Calculated properties

According to r2SCAN, Fe4BP in P-6 has a net magnetization of 1.43 μB/atom.